| compound | space group | case | functional | remark | γ_surf [J/m^2] |
|---|---|---|---|---|---|
| HfW₇ (110) surface | C2/m | - | r2SCAN | - | 3.61 |
| Pt₃GaGe₅ (101̄3) surface | P3m1 | - | r2SCAN | - | 0.83 |
| In₇HfGe₇BO₂₈ (110) surface | P1 | - | r2SCAN | - | 1.11 |
| Ti₂Ir₂SnTe (001) surface | I4̄2d | - | r2SCAN | - | 1.93 |
| SrYMgTaO₆ (101) surface | P2₁ | - | r2SCAN | - | 1.50 |
| Ca₂AlSbO₆ (011̄2) surface | R3̄ | - | r2SCAN | - | 1.46 |
| La₂Tm₃Ru₂ (111) surface | C2/c | - | PBEsol | - | 1.08 |
| Sr2RuTaO6 | P21/c | (11-2) surface | r2SCAN | - | 1.43 |
| ZrBr₂ (011̄) surface | P1̄ | - | r2SCAN+rVV10 | - | 0.28 |
| GeSi₇C₈ (0001) surface | P6₃mc | - | r2SCAN | may be polar | 3.85 |
| LaLuSe₃ (211) surface | Pnma | - | r2SCAN+rVV10 | - | 0.85 |
| GaRuO₄ (111̄) surface | P2₁/c | - | r2SCAN+rVV10 | - | 1.25 |
| NbCu2Au15In2 | Pm | (100) surface, another cut | r2SCAN | - | 0.89 |
| Sc₃NiSi₃ (201̄) surface | C2/m | spin polarization neglected | r2SCAN | - | 1.26 |
| ScSn₂ (213̄0) surface | P6₂22 | - | r2SCAN | - | 0.84 |
| Ba4Ag3Si20 | P-43n | (211) surface | r2SCAN | - | 0.89 |